Relaxed structures from a DFT study of SiCl2OH adsorbed on Si-terminated Mo5Si3(110)

They can include metastable forms and reference structures, such as a clean host or a free molecule. Learned potentials proposed many of the starting structures, and made any amorphous part.

A slab (Cl2HMo30OSi25), relaxed in rev-vdW-DF2 with the first 21 atoms held:
59
Lattice="10.0396 0 0 -0.743 10.012 0 0 0 22.5" pbc="T T F"
Si 9.141 0.834 6
Si 7.344 2.503 6
Si 5.547 4.172 6
Si 3.75 5.84 6
Si 1.953 7.509 6
Si 0.156 9.178 6
Mo 6.842 0.161 7.01
Mo 1.4 1.508 7.01
Mo 3.248 3.498 7.01
Mo 7.846 4.845 7.01
Mo -0.346 6.835 7.01
Mo 4.251 8.183 7.01
Si 4.121 0.834 7.129
Si 0.527 4.172 7.129
Si 6.973 7.509 7.129
Mo 8.93 2.409 8.058
Mo 5.758 2.597 8.058
Mo 5.335 5.746 8.058
Mo 2.164 5.935 8.058
Mo 1.741 9.083 8.058
Mo 8.61 9.272 8.058
Si 0.771 0.836 9.377
Si 7.462 0.828 9.401
Mo 3.244 1.655 9.422
Mo 1.416 3.358 9.427
Si 3.884 4.164 9.377
Si 7.22 4.17 9.379
Mo -0.351 4.998 9.427
Mo 7.856 6.693 9.425
Si 0.271 7.519 9.378
Si 3.639 7.522 9.379
Mo 5.014 0.016 9.452
Mo 6.092 8.337 9.452
Mo 8.95 2.435 10.705
Mo 5.343 5.773 10.718
Mo 2.163 5.938 10.707
Mo 1.765 9.095 10.719
Mo 5.776 2.557 10.752
Mo 8.572 9.285 10.753
Mo 1.449 1.535 11.714
Mo 3.262 3.494 11.73
Mo 7.868 4.889 11.719
Mo -0.351 6.845 11.733
Si 4.116 0.839 11.817
Si 0.538 4.183 11.839
Si 6.979 7.499 11.82
Mo 6.882 0.189 11.905
Mo 4.225 8.16 11.864
Si 5.57 4.189 12.731
Si 0.172 9.201 12.732
Si 9.233 0.928 12.766
Si 7.424 2.586 12.783
Si 3.742 5.799 12.753
Si 1.915 7.499 12.762
O 5.985 9.817 14.129
Si 4.655 8.739 14.231
H 6.843 0.545 14.757
Cl 3.273 9.867 15.345
Cl 5.312 7.295 15.599

A slab (Cl2HMo30OSi25), relaxed in rev-vdW-DF2 with the first 21 atoms held:
59
Lattice="10.0396 0 0 -0.743 10.012 0 0 0 22.5" pbc="T T F"
Si 9.141 0.834 6
Si 7.344 2.503 6
Si 5.547 4.172 6
Si 3.75 5.84 6
Si 1.953 7.509 6
Si 0.156 9.178 6
Mo 6.842 0.161 7.01
Mo 1.4 1.508 7.01
Mo 3.248 3.498 7.01
Mo 7.846 4.845 7.01
Mo -0.346 6.835 7.01
Mo 4.251 8.183 7.01
Si 4.121 0.834 7.129
Si 0.527 4.172 7.129
Si 6.973 7.509 7.129
Mo 8.93 2.409 8.058
Mo 5.758 2.597 8.058
Mo 5.335 5.746 8.058
Mo 2.164 5.935 8.058
Mo 1.741 9.083 8.058
Mo 8.61 9.272 8.058
Mo 4.999 0.014 9.425
Si 0.785 0.847 9.41
Si 7.47 0.835 9.378
Si 3.859 4.157 9.385
Si 7.227 4.162 9.378
Mo -0.356 4.986 9.423
Mo 7.85 6.682 9.424
Si 0.278 7.511 9.376
Si 3.619 7.514 9.379
Mo 6.084 8.324 9.425
Mo 3.232 1.653 9.454
Mo 1.41 3.344 9.455
Mo 5.731 2.583 10.718
Mo 5.331 5.743 10.707
Mo 2.151 5.911 10.72
Mo 1.73 9.119 10.747
Mo 8.591 9.253 10.694
Mo 8.97 2.398 10.751
Mo 6.797 0.134 11.719
Mo 7.855 4.835 11.731
Mo -0.372 6.78 11.712
Mo 4.245 8.197 11.733
Si 4.121 0.837 11.825
Si 0.525 4.168 11.822
Si 6.963 7.498 11.832
Mo 1.378 1.463 11.939
Mo 3.268 3.539 11.886
Si 7.334 2.479 12.729
Si 5.595 4.177 12.748
Si 1.931 7.499 12.724
Si 9.06 0.751 12.762
Si 3.766 5.895 12.754
Si 0.071 9.073 12.752
Si 2.875 3.364 14.316
Cl 1.674 1.531 14.562
Cl 1.593 4.697 15.344
O 4.148 3.136 15.351
H 3.961 3.183 16.304

A slab (Cl2HMo30OSi25), relaxed in rev-vdW-DF2 with the first 21 atoms held:
59
Lattice="10.0396 0 0 -0.743 10.012 0 0 0 22.5" pbc="T T F"
Si 9.141 0.834 6
Si 7.344 2.503 6
Si 5.547 4.172 6
Si 3.75 5.84 6
Si 1.953 7.509 6
Si 0.156 9.178 6
Mo 6.842 0.161 7.01
Mo 1.4 1.508 7.01
Mo 3.248 3.498 7.01
Mo 7.846 4.845 7.01
Mo -0.346 6.835 7.01
Mo 4.251 8.183 7.01
Si 4.121 0.834 7.129
Si 0.527 4.172 7.129
Si 6.973 7.509 7.129
Mo 8.93 2.409 8.058
Mo 5.758 2.597 8.058
Mo 5.335 5.746 8.058
Mo 2.164 5.935 8.058
Mo 1.741 9.083 8.058
Mo 8.61 9.272 8.058
Mo 5.005 0.02 9.423
Si 0.789 0.849 9.384
Si 7.461 0.844 9.378
Si 3.864 4.159 9.409
Si 7.218 4.171 9.378
Mo -0.351 4.992 9.426
Mo 7.861 6.694 9.425
Si 0.287 7.504 9.379
Si 3.627 7.507 9.376
Mo 6.095 8.335 9.424
Mo 3.239 1.662 9.455
Mo 1.417 3.353 9.454
Mo 8.958 2.422 10.718
Mo 5.355 5.765 10.694
Mo 2.176 5.898 10.747
Mo 1.754 9.107 10.721
Mo 8.614 9.274 10.706
Mo 5.718 2.608 10.751
Mo 6.833 0.17 11.731
Mo 7.892 4.872 11.718
Mo -0.34 6.821 11.734
Mo 4.277 8.238 11.712
Si 4.123 0.837 11.822
Si 0.528 4.169 11.826
Si 6.982 7.52 11.832
Mo 1.38 1.467 11.885
Mo 3.271 3.542 11.938
Si 9.094 0.828 12.748
Si 7.355 2.526 12.729
Si 1.974 7.519 12.724
Si 5.629 4.255 12.761
Si 3.835 5.944 12.752
Si 0.138 9.123 12.754
Si 1.765 1.647 14.317
Cl 2.986 3.466 14.562
O 0.489 1.896 15.344
Cl 3.025 0.303 15.355
H 0.669 1.845 16.298

A slab (Cl2HMo30OSi25), relaxed in rev-vdW-DF2 with the first 21 atoms held:
59
Lattice="10.0396 0 0 -0.743 10.012 0 0 0 22.5" pbc="T T F"
Si 9.141 0.834 6
Si 7.344 2.503 6
Si 5.547 4.172 6
Si 3.75 5.84 6
Si 1.953 7.509 6
Si 0.156 9.178 6
Mo 6.842 0.161 7.01
Mo 1.4 1.508 7.01
Mo 3.248 3.498 7.01
Mo 7.846 4.845 7.01
Mo -0.346 6.835 7.01
Mo 4.251 8.183 7.01
Si 4.121 0.834 7.129
Si 0.527 4.172 7.129
Si 6.973 7.509 7.129
Mo 8.93 2.409 8.058
Mo 5.758 2.597 8.058
Mo 5.335 5.746 8.058
Mo 2.164 5.935 8.058
Mo 1.741 9.083 8.058
Mo 8.61 9.272 8.058
Mo 5 0.009 9.425
Si 0.765 0.841 9.378
Si 7.468 0.836 9.378
Mo 3.232 1.648 9.424
Mo 1.405 3.351 9.423
Si 3.876 4.171 9.376
Si 7.232 4.183 9.409
Si 0.266 7.493 9.384
Si 3.631 7.502 9.379
Mo 6.089 8.324 9.426
Mo -0.364 4.991 9.455
Mo 7.855 6.682 9.454
Mo 5.74 2.577 10.694
Mo 5.372 5.737 10.747
Mo 2.141 5.92 10.721
Mo 1.739 9.079 10.706
Mo 8.598 9.244 10.718
Mo 8.915 2.448 10.751
Mo 6.819 0.113 11.718
Mo 1.389 1.517 11.731
Mo 3.195 3.469 11.713
Mo 4.266 8.177 11.734
Si 4.111 0.824 11.832
Si 0.524 4.17 11.823
Si 6.975 7.508 11.826
Mo 7.803 4.819 11.938
Mo -0.308 6.859 11.885
Si 9.118 0.822 12.729
Si 3.741 5.818 12.725
Si 0.159 9.226 12.747
Si 7.266 2.415 12.761
Si 5.449 4.079 12.752
Si 2.006 7.53 12.754
Si -0.468 6.47 14.317
Cl 7.858 5.105 14.563
O 9.215 7.726 15.337
Cl 0.971 5.329 15.367
H 9.266 7.554 16.293

A slab (Cl2HMo30OSi25), relaxed in rev-vdW-DF2 with the first 21 atoms held:
59
Lattice="10.0396 0 0 -0.743 10.012 0 0 0 22.5" pbc="T T F"
Si 9.141 0.834 6
Si 7.344 2.503 6
Si 5.547 4.172 6
Si 3.75 5.84 6
Si 1.953 7.509 6
Si 0.156 9.178 6
Mo 6.842 0.161 7.01
Mo 1.4 1.508 7.01
Mo 3.248 3.498 7.01
Mo 7.846 4.845 7.01
Mo -0.346 6.835 7.01
Mo 4.251 8.183 7.01
Si 4.121 0.834 7.129
Si 0.527 4.172 7.129
Si 6.973 7.509 7.129
Mo 8.93 2.409 8.058
Mo 5.758 2.597 8.058
Mo 5.335 5.746 8.058
Mo 2.164 5.935 8.058
Mo 1.741 9.083 8.058
Mo 8.61 9.272 8.058
Mo 4.996 0.014 9.432
Si 0.766 0.829 9.386
Si 7.469 0.831 9.382
Mo 3.234 1.647 9.428
Mo 1.404 3.35 9.425
Si 3.877 4.16 9.379
Si 7.213 4.175 9.383
Mo -0.357 4.99 9.434
Mo 7.855 6.688 9.425
Si 0.273 7.508 9.389
Si 3.619 7.515 9.381
Mo 6.088 8.328 9.422
Mo 8.934 2.441 10.729
Mo 5.734 2.577 10.73
Mo 5.352 5.758 10.728
Mo 2.14 5.909 10.705
Mo 8.578 9.256 10.748
Mo 1.747 9.093 10.763
Mo 6.816 0.146 11.735
Mo 1.405 1.543 11.742
Mo 3.222 3.474 11.736
Mo 4.278 8.188 11.731
Si 4.112 0.832 11.845
Si 0.529 4.168 11.832
Mo 7.837 4.836 11.752
Si 6.968 7.51 11.799
Mo -0.352 6.821 11.854
Si 9.126 0.883 12.735
Si 3.742 5.815 12.736
Si 1.994 7.452 12.718
Si 7.318 2.506 12.766
Si 5.54 4.169 12.765
Si 0.126 9.233 12.768
Si 9.338 7.002 14.294
O -0.067 8.738 14.549
H -0.488 9.352 15.189
Cl 7.494 7.284 15.265
Cl 0.398 5.947 15.715
